DFT results

Cd₃Sn₃Se₅Te in C2/m by PET-OMAD-S (machine-learned potential) -> shear modulus (Hill average) 24.77 GPa, Young's modulus (Hill average) 64.24 GPa, Poisson's ratio (Hill average) 0.297, longitudinal speed of sound in a polycrystal 3.563 km/s, transverse speed of sound in a polycrystal 1.915 km/s, elastic Debye temperature 218.0 K
KNa₂AsO₄ in I222, lattice parameters set to KAg₂AsO₄ values by DFT (PBEsol) -> shear modulus (Hill average) 21.83 GPa, Young's modulus (Hill average) 55.59 GPa, Poisson's ratio (Hill average) 0.273, longitudinal speed of sound in a polycrystal 4.783 km/s, transverse speed of sound in a polycrystal 2.672 km/s